DFT results

According to ωB97M-V//ωB97X-D3(BJ), gaseous Pt(CO) (name: carbonylplatinum) has a Pt 5d share of the orbital emptied by vertical ionization of 55 %, a Pt 6s share of the orbital emptied by vertical ionization of 36 %, a C 2s share of the orbital emptied by vertical ionization of 4 % and a root-mean-square radius of the orbital emptied by vertical ionization of 1.4 Å.